DFT results

When FeB-type TiSi is calculated with GGA-PBEsol, the elastic Debye temperature is 664.7 K.